Crystal & System & Theory & Remark & ⁷⁵As isotropic hyperfine coupling constant a$_{iso}$ [MHz] & ⁷⁵As dipolar hyperfine coupling A$_{dip}$ (A∥ = A$_{iso}$ + 2A_dip) [MHz] \\
\hline
zinc blende gallium(III) arsenide & Fe in an interstitial position, charge +2, spin 2, about C3v symmetry, nucleus: As with 4 Ga at 2.51 to 2.52 Å and 1 Fe at 2.61 Å, 2.61 Å from the atom with the most spin & r2SCAN on HSE06 geometries & the isotropic part lacks core polarization; in a test radical the isotropic part was over 25% off the all-electron value & 12.7 & -3.64 \\